{"compound": "Y2O3", "space_group": "Pccn, #56", "method": "DFT (PBE)", "remark": "doubtful: it includes the strain energy of another functional's geometry", "E − E(P42/mcm) [meV/atom]": -164.5}